DFT results

Crystal  Symmetry  Functional  Remark  Result
BaO3Sn2  C2/c  SevenNet-l3i5 (machine-learned potential)  without LO-TO splitting  highest zone-center phonon frequency 477 cm-1
F2INbO4  P1  HSE06+D3(BJ)  -  formation energy -1.77 eV/atom
HfSc2Te4  Cmmm  GGA-PBEsol  -  lowest optical phonon at the zone centre (negative if imaginary) 29.81 cm⁻¹
Hf2Si2TaW  P-4m2  r2SCAN-L  doubtful: the cell and its end members may not have kept one structure  energy of mixing from HfTaSi and HfWSi in the P4/nmm structure -30.53 meV/atom